Computed values

At the ωB97M-V/C-PCM//B3LYP-D4 level, the aqueous cleavage of the Si-N bond of SiH2(NH2)-NHSiH3 (a cluster model of hydrogen-rich nitride or polysilazane) by HF with H3O⁺ (3 further explicit waters, etchant at 1 mol/L, its parts already together, an alternative to the lowest path found, associative path) (remark: this method missed its lab check; rough, as a constrained structure stands in for a saddle; ωB97M-V's Si-N barriers are far below those from measured etch rates) shows a Δ‡G at 25 °C (greatest increase from the reactants or any preceding local minimum) of 20.9 kJ/mol.
According to r2SCAN+rVV10, the 180° domain wall on (11-20) in wurtzite ZnS (the armchair inversion boundary, at +2% biaxial strain across the polar axis) (remark: not checked against measurements; small changes of the gap are unreliable) has a calculated electronic band gap (of a single domain, on the supercell's k-mesh) of 2.67 eV, a calculated electronic band gap (with the walls, on the supercell's k-mesh) of 2.65 eV, a valence-band edge shift with respect to the single domain of 0.03 eV and a conduction band offset relative to a single domain of 0.02 eV.
At the ωB97M-V//ωB97X-D3(BJ) level, the gas-phase dissociation CH2(SiH3)2⁺ → CH2SiH3⁺ (rearranged) + SiH3 (parent molecule: 1,3-disilapropane) (remark: not checked against measurements) shows a ΔE of dissociation at 0 K of 0.70 eV.
According to transition-state theory on r2SCAN+rVV10, the reaction RuCp2 → C10H9Ru* + H* (by C-H scission; RuCp2 = bis(cyclopentadienyl)ruthenium) on bare platinum(111) (1.07 nm² slab cell, gas phase at 10 Pa) (remark: this method missed its lab check on sticking probabilities; a higher saddle may lie on the way; its electronic state is in doubt; with estimated vibrations) has a base-10 logarithm of the reverse rate coefficient in s⁻¹ at 250 °C of 8.0 and a log10 of the reaction probability per impingement at T = 250 °C of 0.0.
According to HSE06-D3(BJ)//r2SCAN+rVV10 with a ωB97M-V cluster correction, the etch step (*O)3SiF + PF3(g) → (*O)2SiF2 + *OPF2 (PF3 breaking the Si-O back bond) on OH-terminated amorphous SiO2 (4.1 OH nm⁻²) (1.45 nm² slab cell, reaction at the Si with starting bonds of 1.58 Å to F and 1.60, 1.61 and 1.63 Å to O, of which the 1.63 Å one is cleaved) (remark: not checked against measurements; one patch of a glass that a learned potential made; one site of one small amorphous model; the reference surface relaxed to a lower form; the surface is metastable, as it has a lower form) has a pre-reaction adsorption energy (negative = favorable) of -0.44 eV and a reaction energy from separated reactants to product of -1.26 eV.
At the PBEsol on HSE06 geometries level, the H_i–F_O pair in monoclinic hafnium oxide (charge +1, spin 1/2, on the O site with 3 Hf at a mean 2.08 Å, about C1 symmetry, nucleus: Hf with 7 O at 2.10 to 2.23 Å and 1 H at 2.34 Å, with the most spin) (remark: this charge is never the stable one) shows an atomic spin population (Voronoi partitioning) of 0.234 electrons.
At the RPBE level, an isolated Mo adatom on Ir(111) (adsorbed without reacting with the surface) (remark: the same calculation in r2SCAN+rVV10 missed its lab check) shows an adsorption energy relative to the isolated gas-phase atom (positive = exothermic) of 4.59 eV.
According to r2SCAN-D4//ωB97X-D3(BJ), the gas-phase dipolar dissociation SnH3(NiPr2) + e⁻ → SnH3⁻ + NiPr2⁺ (rearranged) + e⁻ (remark: not checked against measurements) has a 0 K thermochemical limit for the reaction of 5.61 eV.
At the r2SCAN-D4//PBE0-D3(BJ) level, the gas-phase reaction La(iBu)3 → LaH(iBu)2 + Me2C=CH2 (remark: not checked against measurements; the saddle lies below the separated products) shows a single-step enthalpy barrier at 298 K of 67.2 kJ/mol.
According to r2SCAN with semicore states, an In atom (bonded to 6 O at 2.05 to 2.32 Å) in InGaZnO4 quenched into the amorphous state at 270 K ps⁻¹ (pristine, quenched model 6) (remark: such values missed their lab check, which had only other elements; a learned potential made the glass) has a C_Q(¹¹⁵In) of 184 MHz.
According to rev-vdW-DF2, monolayer GaS on a polar monolayer of CuInP2S6 (√3×√3 on 1×1 cells, rotated by 30°, the polar layer strained to fit, the polar layer's dipole away from GaS, which lies on its side without the Cu) (remark: not checked against measurements) has a VB offset (positive when the GaS edge lies above the polar layer's) of 0.176 eV, an Ev of GaS (vacuum level below the polar layer set to zero) of -5.944 eV, an energy of the GaS conduction band minimum minus that of the polar layer of 1.170 eV and an EC of GaS relative to E_vac on the polar-layer side of the stack of -3.529 eV.
According to r2SCAN+rVV10 with HSE06 band edges, the Cl_i defect in cristobalite-like germanium diselenide (I-42d) (dopant-favourable growth limit, μ_Cl − μ_Cl(elemental) = -1.22 eV) (remark: a lower state may be missing; not checked against measurements) has a defect formation energy of the +1 charge state for EF at the valence band edge of 0.89 eV, a defect formation energy of the 0 charge state for EF at the valence band edge of 2.41 eV, a defect formation energy of the -1 charge state for EF at the valence band edge of 3.67 eV and a midgap formation energy of 2.07 eV.
At the transition-state theory on r2SCAN-D4//PBE0-D3(BJ) level, the gas-phase reaction Mo(OMe)6 + H2O → Mo(OH)(OMe)5 + MeOH (remark: not checked against measurements; the barrier from the reactants' complex may be much higher) shows a log10 of the pseudo-first-order rate coefficient (s⁻¹) at 200 °C under 100 Pa of the co-reactant of -4.3, a log10 of the pseudo-first-order rate coefficient (s⁻¹) at 300 °C under 100 Pa of the co-reactant of -3.3 and a log10 of the pseudo-first-order rate coefficient (s⁻¹) at 400 °C under 100 Pa of the co-reactant of -2.5.
According to r2SCAN (VASP), Al-site Pt at the (111) ISF in aluminum (Fm-3m) (bulk site taken as the zero of energy) (remark: not checked against measurements) has an E_site at d = 1.2 Å from the fault center (hexagonal layer) of 0.058 eV, an E_seg (cubic stacking, 3.5 Å from the fault midplane) of 0.111 eV, an E_seg (cubic stacking, 5.8 Å from the fault midplane) of -0.054 eV and an E_seg (cubic stacking, 10.4 Å from the fault midplane) of -0.019 eV.
According to LAK, PbTaS2 (P6_3/mmc) (DFT-r2SCAN optimised crystal structure) has a (ρ₀λ)_a, constant mean free path of 16.9 ×10⁻¹⁶ Ω m², a (ρ₀λ)_c, constant mean free path of 47.3 ×10⁻¹⁶ Ω m² and a ρλ product (constant mean free path, from the direction-averaged conductivity) of 21.5 ×10⁻¹⁶ Ω m².
At the DD-RSH-CAM level, Ga on Y's site in YAG (Y3Al5O12) (Ia-3d) shows a nearest-neighbour Ga–O distance, charge state 0 of 1.94 Å, a Ga dopant offset from the lattice site at q = 0 of 0.67 Å, a nearest-neighbour Ga–O distance, charge state -2 of 2.48 Å and a Ga dopant offset from the lattice site at q = -2 of 0.01 Å.
According to transition-state theory on optB88-vdW//r2SCAN+rVV10, the reaction Hf(MeCp)2Me(OMe) → Hf(MeCp)2(OMe)* + Me* (Hf(MeCp)2Me(OMe) = methoxo(methyl)bis(methylcyclopentadienyl)hafnium) on hydroxylated monoclinic ZrO2(-111), with 4.5 bridging OH per nm² (1.33 nm² cell, gas at 10 Pa) (remark: r2SCAN+rVV10 missed its lab check on sticking probabilities; includes a rearrangement of the surface; with estimated vibrations) has a log10 of the rate constant from the adsorbed state in s⁻¹ at 250 °C of 4.1.
At the HSE level, polar o-Hf0.5Zr0.5O2 with 6.25% of the cations replaced by Ni and 3.12% of the O sites left vacant as compensation (cell and ions relaxed to zero stress, single Hf15Zr15Ni2O62 SQS cell) (remark: not checked against measurements) shows a BH of 204 GPa and a Hill average of the shear modulus, μH of 98 GPa.
At the rev-vdW-DF2 level, an adlayer of CHC on Mo/Si-terminated tetragonal MoSi2(110) (1.25 nm² cell) (remark: the surface itself rearranges) shows a Φ at 5.6 adsorbates per nm² of 4.36 eV, an average net Bader charge on each adsorbate at 5.6 nm^-2 of -1.60 e, a Φ at 6.4 adsorbates per nm² of 4.52 eV, an average net Bader charge on each adsorbate at 6.4 nm^-2 of -1.31 e, a Φ at 8.8 adsorbates per nm² of 4.01 eV and an average net Bader charge on each adsorbate at 8.8 nm^-2 of -1.08 e.
At the optB88-vdW//rev-vdW-DF2 level, *Si2H6 → *SiH3SiH2 + *H on Mo(110) predosed with fluorine to 10.7 atoms nm⁻² (A = 1.12 nm²) (remark: the same calculation in rev-vdW-DF2 missed its lab check on clean surfaces' barriers; the layer has a lower arrangement that the search missed; any barrier to entering the layer is left out) shows a transition-state level on the energy profile, with the gas-phase reactant as zero of -0.58 eV.
At the r²SCAN level, the bcc Mo(110) / 7 atomic planes of N-terminated rock-salt TiN(111) / fcc Cu(111) junction (stack listed bottom to top, 10:9:12 surface unit cells, maximum strain 1.9%, twist between close-packed rows of successive crystals 0° then 29°) (remark: an idealized interface) shows an interlayer distance from the TiN to the overlying Cu of 1.76 Å, a nearest-neighbor N-Cu distance (shortest) across the upper TiN/Cu interface of 1.94 Å and a nearest-neighbor Ti-Cu distance (shortest) across the upper TiN/Cu interface of 2.79 Å.
At the B3LYP-D4/C-PCM with no outer waters level, the triply charged cation [CeCl(H2O)7]³⁺ in water (eight-coordinate square antiprism, spin singlet) shows a highest normal-mode frequency (harmonic) of 3812 cm-1.
At the DFT-LDA level, wurtzite AlN co-doped with Ca (8.33% of cation sites) and Zr (8.33% of cation sites) (zero pressure, single Al40Ca4Zr4N48 SQS realization, uniform (no nucleation or domain walls) switching through the layered hexagonal structure) (remark: the same calculation in r2SCAN+rVV10 missed its lab check; real films switch at far lower fields) shows an intrinsic switching field from the maximum slope of the energy path, forward of 20.1 MV/cm and an intrinsic Ec from the steepest slope of the path (backward) of 18.3 MV/cm.
According to GGA-PBEsol, the band of the rock of NH2 bonded to Si (one mode per cell) at the reacting site before the step N-HfCl3* + NH3 → N-HfCl2(NH2)* + HCl (earlier: HfCl4 binds at N-H and loses Cl as HCl) on β-Si3N4(0001) (NH2: 6.0 nm⁻², NH: 6.0 nm⁻²) (simulation cell of 1.5 nm²) (remark: not checked against measurements; less sure, as it couples to atoms that were held) has a per-cell infrared absorption intensity for light polarized normal to the surface of 4.6 km/mol.